Simulation summary

crystal, symmetry, case, theory, remark, result
Na2Cd3Te4, P-43m, -, DFT-PBEsol, -, a-axis lattice constant 6.708 Å; theoretical density 4.917 g/cm^3; average distance from each atom to its closest neighbor 2.893 Å
KScO2, R-3m, -3% uniaxial strain along [1-100], DFT-PBEsol, without LO-TO splitting, highest Γ-point phonon frequency 531 1/cm